First-principles data

When NaLiCuF6(11-20) surface in P312, #149 (5.0 Å thick film) is calculated with HSE06, the CBM depth below vacuum is 6.40 eV.
When the (100) surface of AgInGeO4 in I-4 (5.4 Å film) is calculated with SOGGA, the CBM depth below vacuum is 5.68 eV.
We ran HSE06 on AgZnGaTe3(010) surface in Cm, #8 (4.3 Å thick film) and found that its CBM depth below vacuum is 3.11 eV.
When PbCdZn2Se4(100) surface in I-4, #82 (12.2 Å thick film) is calculated with PBEsol (remark: doubtful: the cells may differ in a second way, such as a distortion that only some of them made, so their differences needn't come from the stated change), the CBM depth below vacuum is 4.30 eV.
We ran vdW-DF3-opt1 on a sheet of ZrSHBr in R3m (1 layer) (remark: doubtful) and found that its CBM depth below vacuum is 4.77 eV.
When a nanosheet of SnO2 in P-3m1, #164 (3-layer) is calculated with rev-vdW-DF2, the CBM depth below vacuum is 6.42 eV. When SnO2 (rutile, P42/mnm) is measured, the electron affinity is 4.5 eV (approximate, from conduction band minimum versus vacuum).
We ran vdW-DF3-opt2 on a nanosheet of Hf2ZrS2Se4 in C2/m, #12 (1-layer slab) and found that its CBM depth below vacuum is 5.30 eV.
We ran MGGAC on a nanosheet of CaMgP2Se6 in R3, #146 (4-layer) and found that its CBM depth below vacuum is 3.88 eV.
When a nanosheet of Zr3SSe5 in P31m, #157 (1-layer slab) is calculated with rev-vdW-DF2, the CBM depth below vacuum is 5.34 eV.
When the (110) surface of thortveitite-type Sc2Ge2O7 in C2/m (10.3 Å film) is calculated with TM, the CBM depth below vacuum is 3.41 eV.
When the (010) surface of CsAsH2 in Cm (14.8 Å film) is calculated with PBEsol, the CBM depth below vacuum is 1.69 eV.
We ran PBEsol on RuTlF6(11-20) surface in R-3m, #166 (11.6 Å thick film) and found that its CBM depth below vacuum is 6.99 eV.
When ordered Rb0.4Na0.6Br(010) surface in C2/m, #12 (8.9 Å thick film) is calculated with HSE06, the CBM depth below vacuum is 1.74 eV.
When RbBa2TaO5(100) surface in Immm, #71 (6.1 Å thick film) is calculated with r2SCAN, the CBM depth below vacuum is 1.07 eV.
We ran HSE06 on Ba2CdAsBi(110) surface in Cmc21, #36 (18.3 Å thick film) and found that its CBM depth below vacuum is 2.03 eV.
When a sheet of Hf2S3Se in P-3m1 (2 layers) is calculated with HSEsol, the CBM depth below vacuum is 5.16 eV.
We ran HISS on a neutral Te vacancy (site 2 of 4) in a sheet of ReTe2 (36-atom cell) (remark: doubtful) and found that its CBM depth below vacuum is 3.99 eV.
We ran HSEsol on Na4BaAs2(10-11) surface in R-3m, #166 (12.8 Å thick film) and found that its CBM depth below vacuum is 1.79 eV.
We ran HSE06 on In5N2As2Sb(010) surface in Cm, #8 (4.0 Å thick film) and found that its CBM depth below vacuum is 3.46 eV.
When Al2O3(010) surface in C2/c, #15 (5.7 Å thick film) is calculated with r2SCAN, the CBM depth below vacuum is 3.23 eV. Experimentally, Al2O3 (phase not stated) has an electron affinity of 1.35 eV.
When MgPtO3(11-20) surface in R3c, #161 (5.2 Å thick film) is calculated with r2SCAN, the CBM depth below vacuum is 6.10 eV.
We ran HISS+SOC on Mg2HfO4(100) surface in C2/m, #12 (5.3 Å thick film) and found that its CBM depth below vacuum is 1.45 eV.
When ordered FrBr0.8I0.2(100) surface in Immm, #71 (5.2 Å thick film) is calculated with HSEsol, the CBM depth below vacuum is 1.45 eV.
When SrPbSe2(110) surface in P4/mmm, #123 (15.4 Å thick film) is calculated with r2SCAN, the CBM depth below vacuum is 3.13 eV.
When CdZrF6(001) surface in Fm-3m, #225 (8.4 Å thick film) is calculated with PBEsol, the CBM depth below vacuum is 4.30 eV.
When ordered YSc0.5Ga0.5N2(010) surface in C2/m, #12 (6.5 Å thick film) is calculated with PBEsol, the CBM depth below vacuum is 2.08 eV.
We ran mBEEF on a nanosheet of In2ZrI6 in R-3, #148 (4-layer) and found that its CBM depth below vacuum is 4.36 eV.
When CsAu2P(010) surface in Cmcm, #63 (14.4 Å thick film) is calculated with HSE06, the CBM depth below vacuum is 1.78 eV.
We ran rMS-RPBEl on LiCaBi(100) surface in Pnma, #62 (15.4 Å thick film) and found that its CBM depth below vacuum is 2.65 eV.
When Ba2H3I(11-20) surface in P-3m1, #164 (11.1 Å thick film) is calculated with PBEsol, the CBM depth below vacuum is 1.26 eV.
When a nanosheet of Hf3S2SeTe3 is calculated with HSE06 (remark: doubtful), the CBM depth below vacuum is 4.58 eV.
We ran EV93 on the (11-20) surface of Sr2AsI in R-3m (13.7 Å film) and found that its CBM depth below vacuum is 2.03 eV.